Q: What does PBEsol give for the band of the bend of SiH bonded to Ge and two Si (2 modes per cell) at the reacting site after the step SiH3CH3(g) → SiH2CH3* + H* (at the two atoms of one dimer (bare Si and bare Ge)) on (2×1) reconstruction of clean Si(001) (A_cell = 2.4 nm²) (remark: the product may have lower forms)?
A: The intensity-weighted mean harmonic frequency is 582 cm-1.

Task: estimate the r2SCAN+rVV10 result for the band of the bend of OH bonded to Si (3 modes per cell) at the reacting site before the step O-HfCl3* + N2H4 → O-HfCl2(NHNH2)* + HCl (earlier: HfCl4 binds at O-H and loses Cl as HCl) on low-cristobalite SiO2(101) (single-silanol coverage: 4.9 nm⁻²) (A_cell = 1.6 nm²) (remark: such values missed their lab check in r2SCAN+rVV10).
Answer: intensity-weighted mean harmonic frequency 884 cm-1 and harmonic vibrational frequency upon H-to-D isotopic substitution 672 cm-1

Q: What does RPBE at r2SCAN's lattice give for the Ge-C pair (Ge_Si–C_Si) in β-Si3N4 (P6_3/m, #176) (charge -1, C1 symmetry, local vibrational mode: the only one found about its light atoms, mostly of atoms other than the defect's C, in a phonon gap) (remark: its lab check passed, but had no case like this; the defect has a further local mode, which wasn't calculated)?
A: The harm. freq. is 806 cm-1.